Computed values

Q: What does HSE06 ΔSCF on r2SCAN+rVV10 geometries give for a surface As atom (bonded to 3 Ga, and to F of the adsorbate; 0.4 Å below the adsorbate-free surface's top heavy atom) beside reacted F2 (split into F (on As) and F (on Ga)) on bare GaAs (110) substrate (areal coverage of 0.74 per square nanometer) (remark: its lab check passed, but had no case like this; its calibration, in a metal, may not carry over; other products may be lower)?
A: The core-level As 3d5/2 binding energy (from the vacuum level of the adsorbate-free surface, calibrated to one measured line) is 47.14 eV.